Nb2AsP (space group No. 7) was studied in r2SCAN+D3(BJ), where its formation enthalpy equals -0.97 eV per atom.

ZnCuPt2 (space group No. 225) was studied in HSE06 hybrid DFT, where its formation enthalpy equals -0.50 eV per atom.

SnZn2Se4 (space group No. 121) was studied in SG4, where its formation enthalpy equals -0.48 eV per atom.

In2B4As3N3 (space group No. 156) was studied in DFT (PBEsol), where its formation enthalpy equals -0.14 eV per atom.

V2Ta2CN3 (space group No. 25) was studied in AM05 (remark: doubtful: it includes the strain energy of another functional's geometry), where its formation enthalpy equals -1.01 eV per atom.

Within HSE06 hybrid DFT, AgTeF6 (space group No. 225) (remark: doubtful: it includes the strain energy of another functional's geometry) is found to have a formation enthalpy of -1.76 eV per atom.

Within RPA@r2SCAN, Ir2V5Nb (space group No. 115) is found to have a formation enthalpy of -0.47 eV per atom.

Within HSE06 hybrid DFT, SrPt2Al9 (space group P6/mmm) (remark: doubtful: it includes the strain energy of another functional's geometry) is found to have a formation enthalpy of -0.57 eV per atom.